| Formula | Space group | Functional | Computed band gap with spin-orbit coupling [eV] |
|---|---|---|---|
| CaPt2Si4 | Pnma | r2SCAN | 0.00 |
| Pd2BiSb | P-6m2 | r2SCAN | 0.00 |
| Sr2TaVO6 | P21/c | HSE06 | 2.32 |
| Sr3Rh2PaO9 | C2/m | r2SCAN | 0.00 |
| Li4FeNbTe2O12 | P1 | HSE06 | 3.40 |
| Y3C2Bi | P6_3/mmc | r2SCAN | 0.00 |
| Ag6SbBr12 | R-3 | r²SCAN+rVV10 | 0.00 |
| Y2ScAu2 | P4/mbm | r2SCAN | 0.00 |
| Sr2Ca2Bi2Cu3O10 | I4/mmm | r2SCAN | 0.00 |
| Ni5IrSe12 | C2/m | r²SCAN+rVV10 | 0.00 |
| Hf2ZrFeIr2Al3 | Cm | r2SCAN | 0.00 |
| RaCmF5 | C2/c | r2SCAN | 3.97 |
| CaTiPt2Ga2 | P-3m1 | r2SCAN | 0.00 |
| Na3Mn4Te6 | C2/m | r²SCAN+rVV10 | 0.00 |
| Sc4GeSbSe2 | P2/m | r2SCAN | 0.00 |
| La2WN3 | Immm | r2SCAN | 0.00 |